r2SCAN gives Cs2CdPbO4 (P2/m) a density of 7.426 g/cm³, a mean distance to the nearest neighbour of 2.440 Å, a lattice constant a of 6.092 Å, a lattice constant b of 3.547 Å, a lattice constant c of 7.024 Å and a β of the conventional cell of 106.9 °.

HSE06 predicts that the (001) surface of CdSe (cadmium selenide) (P42/mnm) (10.8 Å thick) has a calculated band gap of 2.1 eV. When bulk CdSe (P63mc) is measured, the band gap is 1.74 eV (300 K).